DFT results

* amorphous Al₂O₃ with a surface fluorine density of 7.2 nm⁻², surface Al atom (bonded to 4 O, and to Cl of the adsorbate; 3.1 Å below the adsorbate-free surface's top heavy atom) beside reacted HfCl4 (split into Cl3Hf (on F and O) and Cl (on Al)), 0.90 nm⁻² coverage: HSE06 ΔSCF on r2SCAN+rVV10 geometries (remark: its lab check passed, but had no case like this; one small patch, and a learned potential made the glass; the surface is metastable, as it has a lower form; other products may be lower) Al 2p3/2 core-level shift with respect to the substrate line -0.34 eV